Simulation summary

titanium monoarsenide (TiAs) (No. 187) was studied in r2SCAN, where its volume per atom equals 18 Å^3/atom.
Ta3AuZn2 (P4/mmm) was studied in PBEsol, where its formation energy from the elements equals 0.0 eV per atom.
Pt3Rh (Pm-3m) was studied in HSE12s+SOC, where its calculated bandgap energy equals 0.0 eV.
Within r2SCAN, Rh$_3$Sn (No. 194) is found to have a phonon-limited basal-plane resistivity at 300 K of 43.30 uOhm cm, a phonon-induced electrical resistivity in the c direction at 300 K of 20.99 uOhm cm, a λ$_e$-ph of 0.561 and an electronic MFP λ$_e$ (T = 300 K) of 4.339 nm.
Within PET-OMat-S (machine-learned potential), Hf$_6$Nb$_2$WIn$_3$ (No. 65) is found to have a formation energy from the elements of -0.1 eV per atom.
Within PET-MAD-S 1.6 (machine-learned potential), In$_3$AlAsSb$_3$ (No. 38) is found to have a shear modulus (VRH average) of 21.39 GPa, a Young's modulus (Voigt–Reuss–Hill average) of 55.73 GPa, a Poisson's ratio from the Hill-averaged bulk and shear moduli of 0.303, a Vickers hardness predicted by an empirical model of 3.230 GPa, an aggregate compressional wave velocity V$_P$ of 3.783 km s⁻¹ and a polycrystalline transverse sound velocity of 2.012 km s⁻¹.
Within SCAN, rocksalt tungsten monocarbide (on the lattice of TiC) (remark: doubtful) is found to have a mean magnitude of the group velocity on the Fermi surface of 7.970 10⁵ m/s.
Sn$_5$SSe$_2$Te$_2$ (No. 160) (on the lattice of Ge5SSe2Te2) was studied in r2SCAN (remark: without LO-TO splitting), where its highest phonon wavenumber at q = 0 (without LO–TO splitting) equals 217 cm⁻¹.
CaMgZn (I4mm) (on the lattice of CaMgCu) was studied in r2SCAN, where its in-plane ρ$_0$ × λ (⊥ c) equals 12.98 10⁻¹⁶ Ω m² and its ρλ along the c-axis equals 11.46 10⁻¹⁶ Ω m².
Ti$_2$NbSi$_2$ (No. 127) (+3% uniaxial strain along [110]) was studied in PBEsol, where its near-Fermi-level density of states (DOS, window half-width ≈ 0.2 eV) equals 0.465 states/eV per atom, its strain energy E$_s$ equals 11.38 meV per atom and its tension-positive uniaxial stress equals 7.831 GPa.
K$_2$SnWO$_6$ (No. 225) was studied in PBEsol, where its static ε$_r$ equals 20.
Within HSE06, cubic perovskite BaMoO3 (Pm-3m) (+1% uniaxial strain along [001], other dimensions held) (remark: without LO-TO splitting) is found to have a highest phonon wavenumber at q = 0 (without LO–TO splitting) of 535 cm⁻¹.
In5GaAs2Sb4 (C2) (+1.5% biaxial strain in the (001) plane) was studied in PBEsol (remark: without LO-TO splitting), where its highest phonon wavenumber at q = 0 (without LO–TO splitting) equals 209 cm⁻¹.
InAlS2 (Pnma) was studied in PBEsol, where its formation energy from the elements equals -0.7 eV per atom.
Within PBEsol, Ti$_3$NbRu$_4$ (No. 123) is found to have a near-Fermi-level density of states (DOS, window half-width ≈ 0.2 eV) of 0.492 states/eV per atom.
Within MACE-MPA-0 (machine-learned potential), Ta2V3C2N3 (P-6m2) (remark: without LO-TO splitting) is found to have a highest phonon wavenumber at q = 0 (without LO–TO splitting) of 585 cm⁻¹.
Rh$_5$Cd (No. 123) (+2.4% uniaxial strain along [110]) was studied in r2SCAN, where its lattice parameter a equals 2.761 Å, its cell length c equals 11.55 Å, its density equals 11.82 g/cm³, its avg. NN distance r$_{NN}$ equals 2.660 Å, its shortest Rh–neighbor distance in the first coordination shell equals 2.628 Å and its first-shell Rh bond distance (max.) equals 2.896 Å.
FrAlS$_2$ (No. 15) was studied in r2SCAN, where its formation energy from the elements equals -1.5 eV per atom.
RaCd$_2$P$_2$ (No. 164) was studied in PBEsol, where its lowest ω$_{opt}$(Γ) (< 0 if imaginary) equals 65.69 cm⁻¹.
Ca$_2$ZnNi$_2$ (No. 71) was studied in HSE06, where its volume per atom equals 19 Å^3/atom.
Within MACE-MPA-0 (machine-learned potential), Ga$_4$AlSb$_4$As (No. 119) is found to have a K$_0$ of 51 GPa.
CsTlIn$_2$I$_4$ (No. 10) was studied in r2SCAN, where its volume per atom equals 47 Å^3/atom.
Within WC, orthorhombic copper germanium selenide (No. 44) is found to have a near-Fermi-level density of states (DOS, window half-width ≈ 0.2 eV) of 0.157 states/eV per atom.
Within HISS, Ba$_4$Co$_2$Ag$_2$CN (No. 139) is found to have a volume per atom of 24 Å^3/atom.